First-principles data

DFT-PBEsol predicts that the Σ9 (221)[1-10] symmetric tilt grain boundary in CsCl-type IrAl (remark: not checked against measurements) has a work of separation of 3.56 J/m².
DFT-r2SCAN gives the Σ9 (221)[1-10] symmetric tilt grain boundary in fluorite NiSi2 (remark: not checked against measurements) a work of separation of 1.67 J/m².
RPBE predicts that the θ-CuAl$_{2}$(110)/Cl (8.2 nm⁻²)/θ-CuAl$_{2}$(110) junction with Al termination below and Al$_{2}$ termination above (listed in order from bottom to top, close-packed rows aligned in plane) (remark: the same calculation in r2SCAN missed its lab check; an idealized interface; a small or negative work is unsure) has a work of separation (at the weakest cut) of -0.03 J/m².
DFT-PBEsol gives the Σ9 (114)[1-10] symmetric tilt grain boundary in rock-salt TiC (remark: not checked against measurements) a work of separation of 3.79 J/m².
DFT-PBEsol predicts that the fcc Cu(111)/S (12 atoms/nm²)/fcc Cu(111) interface (bottom-up layer sequence, 0° between close-packed rows, leads aligned with one another) (remark: the same calculation in r2SCAN missed its lab check; an idealized interface; the parted faces rebuild) has a work of separation (at the weakest cut) of 0.71 J/m².
DFT-r2SCAN predicts that the (31-44) twin boundary in hcp Ru (remark: not checked against measurements) has a work of separation of 4.65 J/m².
RPBE gives the fcc Rh(111)/C (3.6 atoms/nm²)/fcc Rh(111) interface (bottom-up layer sequence, 0° between close-packed rows, leads aligned with one another) (remark: the same calculation in r2SCAN missed its lab check; an idealized interface) a work of separation (at the weakest cut) of 3.31 J/m².
DFT-r2SCAN gives the Σ29 (730)[001] symmetric tilt grain boundary in bcc Fe (remark: not checked against measurements; r2SCAN probably overstates its magnetism) a work of separation of 3.49 J/m².